## RbTl2CrBr6 in R-3
r2SCAN+U+rVV10 results
calculated Eg (direct): 2.02 eV
calculated band-gap energy (incl. SOC): 1.83 eV

## orthorhombic Ga₂HfPd in Pnma, no. 62
DFT (r2SCAN) results
electronic density of states N(EF) with SO coupling: 0.16 per eV per atom